ferroelectric Pca2_1 Hf₀.₅Zr₀.₅O₂(001) film sandwiched between Mo(110) electrodes under short-circuit conditions, 8 cation planes thick, ordered alloy, bcc Mo strained to fit the film, abrupt single-domain model, polarization counted from cubic fluorite, with 1/6 O removed for each outermost cation at its top interface, polarized toward the top interface by TASK on r2SCAN+rVV10 geometries (remark: not checked against measurements) → out-of-plane electric field in the film (negative if it opposes the polarization) 0.2 MV/cm
short-circuited CoSi₂/o-ZrO₂/CoSi₂ heterostructure (polar Pca2_1 phase, Si-terminated electrodes, all layers (001)-oriented), single-domain film of 8 cation layers, abrupt interfaces, fluorite CoSi₂ coherently strained to the film, cubic fluorite as the polarization reference by RPBE on r2SCAN+rVV10 geometries (remark: not checked against measurements) → out-of-plane electric field in the film (negative if it opposes the polarization) 0.4 MV/cm
ferroelectric o-phase (Pca21) Hf₀.₅Zr₀.₅O₂ (001) layer between two grounded N-terminated ZrN (111) contacts, cation-ordered monodomain film of 8 cation layers, rocksalt ZrN electrodes strained to the film lattice, sharp interfaces, P relative to cubic fluorite by r2SCAN+rVV10 (remark: not checked against measurements; the electrode is strained by up to 6.7%; an electrode reconstructed) → out-of-plane electric field in the film (negative if it opposes the polarization) 2.8 MV/cm
short-circuited capacitor of tetragonal P4mm PbTiO₃ (001) between a SrO-terminated SrRuO₃(001) bottom electrode and a Pt(001) top electrode, thickness 17 cation planes, TiO₂ ending, SrRuO₃ (cubic perovskite) and Pt (fcc) strained to fit the film, abrupt monodomain, downward polarization reached by spontaneous reversal of an initially upward one by RPBE on r2SCAN+rVV10 geometries (remark: not checked against measurements; carriers spilled into the film in r2SCAN+rVV10, so barriers and fields reflect a pinned band edge, not the interface) → out-of-plane electric field in the film (negative if it opposes the polarization) -2.8 MV/cm
ferroelectric Pca2_1 Hf₀.₅Zr₀.₅O₂(111) film sandwiched between Ru(0001) electrodes under short-circuit conditions, thickness 6 cation planes, ordered alloy, hcp Ru electrodes strained onto the film, abrupt single-domain, P with respect to cubic fluorite, top interface with its first electrode layer replaced by Pt, P directed away from the top by RPBE on r2SCAN+rVV10 geometries (remark: not checked against measurements) → out-of-plane electric field in the film (negative if it opposes the polarization) -1.7 MV/cm
ferroelectric Pca2_1 HfO₂(111) film sandwiched between Ru(0001) electrodes under short-circuit conditions, 6 cation planes thick, hcp Ru strained to fit the film, abrupt single-domain model, polarization counted from cubic fluorite, with 1/2 O removed and 1/2 N added for each outermost cation at its top interface, polarized away from the top interface by r2SCAN+rVV10 (remark: not checked against measurements) → out-of-plane electric field in the film (negative if it opposes the polarization) 2.2 MV/cm
ferroelectric Pca2_1 ZrO₂(111) film sandwiched between Ru(0001) electrodes under short-circuit conditions, 6 cation planes thick, hcp Ru strained to fit the film, abrupt single-domain model, polarization counted from cubic fluorite, with 1/2 O removed and 1/2 N added for each outermost cation at its top interface, polarized toward the top interface by RPBE on r2SCAN+rVV10 geometries (remark: not checked against measurements) → out-of-plane electric field in the film (negative if it opposes the polarization) -0.8 MV/cm
a shorted capacitor of tetragonal (P4mm) KNbO3 (001) between TiN(001) electrodes, 16 cation planes thick, ending in NbO2 below and KO above, rock-salt TiN strained to fit the film, started as one domain, polarized away from the top interface by PBEsol on r2SCAN+rVV10 geometries (remark: not checked against measurements; the electrode is strained by up to 6.0%; sensitive to the k-mesh; carriers spilled into the film in r2SCAN+rVV10, so barriers and fields reflect a pinned band edge, not the interface) → out-of-plane electric field in the film (negative if it opposes the polarization) 0.3 MV/cm
shorted Hf₀.₅Zr₀.₅O₂-based FeCAP (Pca21 phase, (111) orientation) with Pt(111) electrodes, 6 cation planes thick, ordered alloy, fcc Pt strained to fit the film, abrupt single-domain model, polarization counted from cubic fluorite, with Nb in place of all the outermost cations and 1/2 O added for each outermost cation at its top interface, polarized away from the top interface by TASK on r2SCAN+rVV10 geometries (remark: not checked against measurements; an electrode reconstructed) → out-of-plane electric field in the film (negative if it opposes the polarization) 3.8 MV/cm
P4mm PbTiO₃(001) slab between two NbO₂-terminated SrNbO₃(001) electrodes held at the same potential, 17 cation planes thick, ending in PbO, cubic perovskite SrNbO3 strained to fit the film, started as one domain, polarity named as it started by TASK on r2SCAN+rVV10 geometries (remark: not checked against measurements; the film split into two opposed domains, so its polarization and field are only means; the relaxation didn't fully converge; sensitive to the k-mesh; sensitive to spin; carriers spilled into the film in r2SCAN+rVV10, so barriers and fields reflect a pinned band edge, not the interface; rough, as the potential in the film isn't linear) → out-of-plane electric field in the film (negative if it opposes the polarization) -0.7 MV/cm
ferroelectric o-phase (Pca21) HfO₂ (001) layer between two grounded Nb-terminated NbN (111) contacts, NaCl-type NbN strained onto a film of 8 cation planes, sharp-interface monodomain model, polarization relative to the cubic CaF₂-type structure by r2SCAN+rVV10 (remark: not checked against measurements) → out-of-plane electric field in the film (negative if it opposes the polarization) 4.8 MV/cm
ferroelectric Pca2_1 Hf₀.₅Zr₀.₅O₂(001) film sandwiched between W(110) electrodes under short-circuit conditions, 8 cation planes thick, ordered alloy, bcc W strained to fit the film, single domain, polarization counted from cubic fluorite, with Ga in place of all the outermost cations and 1/2 O removed for each outermost cation at its top interface, polarized away from the top interface by RPBE on r2SCAN+rVV10 geometries (remark: not checked against measurements; an interface reacted) → out-of-plane electric field in the film (negative if it opposes the polarization) -4.7 MV/cm
Pt(001)/P4mm-PbTiO₃(001)/Pt(001) junction in short circuit, 17 cation planes (PbO termination), fcc Pt in-plane strained to match the film, abrupt single-domain, top-side terminal cations entirely replaced by Ba, P down with the top interface on its tail side by r2SCAN+rVV10 (remark: not checked against measurements) → out-of-plane electric field in the film (negative if it opposes the polarization) -1.9 MV/cm
ferroelectric o-phase (Pca21) HfO₂ (001) layer between two grounded Ti-terminated TiN (111) contacts, 8 cation planes thick, rock-salt TiN strained to fit the film, abrupt single-domain model, polarization counted from cubic fluorite, with 1/2 O removed and 1/2 F added for each outermost cation at its top interface, polarized away from the top interface by LDA on r2SCAN+rVV10 geometries (remark: not checked against measurements) → out-of-plane electric field in the film (negative if it opposes the polarization) 0.0 MV/cm
a shorted capacitor of wurtzite Zn0.67Mg0.33O (0001) between Zr(0001) electrodes, 8 cation planes thick, ordered alloy with zigzag chains of the rarer cation, hcp Zr strained to fit the film, single domain by r2SCAN+rVV10 (remark: not checked against measurements; an interface reacted; carriers spilled into the film in r2SCAN+rVV10, so barriers and fields reflect a pinned band edge, not the interface) → out-of-plane electric field in the film (negative if it opposes the polarization) 5.3 MV/cm
bottom Mo(110) / wurtzite Al₀.₆₇Sc₀.₃₃N (0001) / top Al(111) capacitor at short circuit, 8 cation planes thick, ordered alloy with zigzag chains of the rarer cation, bcc Mo and fcc Al strained to fit the film, abrupt single-domain model, polarized toward the top interface by TASK on r2SCAN+rVV10 geometries (remark: not checked against measurements) → out-of-plane electric field in the film (negative if it opposes the polarization) 0.8 MV/cm
ferroelectric o-phase (Pca21) ZrO₂ (001) layer between two grounded V-terminated VN (111) contacts, NaCl-type VN strained onto a film of 8 cation planes, sharp-interface monodomain model, polarization relative to the cubic CaF₂-type structure by RPBE on r2SCAN+rVV10 geometries (remark: not checked against measurements; the electrode is strained by up to 5.0%) → out-of-plane electric field in the film (negative if it opposes the polarization) 2.2 MV/cm
a shorted capacitor of wurtzite Al0.67Sc0.33N (0001) between VN(001) electrodes, 8 cation planes thick, ordered alloy with zigzag chains of the rarer cation, rock-salt VN strained to fit the film, abrupt single-domain model by r2SCAN+rVV10 (remark: not checked against measurements; sensitive to spin) → out-of-plane electric field in the film (negative if it opposes the polarization) -4.7 MV/cm
wurtzite-type Al₀.₆₇Sc₀.₃₃N(0001) capacitor with Ti-terminated TiN(111) electrodes at zero bias, 8 cation planes, ordered alloy, zigzag minority-cation chains, rock-salt TiN matched to film, abrupt, single domain, W-for-metal swap in the first electrode plane at the top interface, polarized toward the top interface by TASK on r2SCAN+rVV10 geometries (remark: not checked against measurements; the electrode is strained by up to 5.6%; an electrode reconstructed) → out-of-plane electric field in the film (negative if it opposes the polarization) 5.1 MV/cm
shorted Hf₀.₅Zr₀.₅O₂-based FeCAP (Pca21 phase, (001) orientation) with Cu(001) electrodes, 8 cation layers thick, ordered alloy, fcc Cu strained to match the film, abrupt interfaces, single domain, polarization relative to cubic fluorite by self-consistent HSE06 on r2SCAN+rVV10 geometries (remark: not checked against measurements; a hybrid is unreliable in the metal) → out-of-plane electric field in the film (negative if it opposes the polarization) 1.8 MV/cm
ferroelectric o-phase (Pca21) ZrO₂ (001) layer between two grounded Ti-terminated TiN (111) contacts, 8 cation planes thick, rock-salt TiN strained to fit the film, abrupt single-domain model, polarization counted from cubic fluorite, with 1 O removed for each outermost cation at its top interface, polarized away from the top interface by LDA on r2SCAN+rVV10 geometries (remark: not checked against measurements; a band edge is near the Fermi level in r2SCAN+rVV10, so carriers may spill into the film) → out-of-plane electric field in the film (negative if it opposes the polarization) -3.6 MV/cm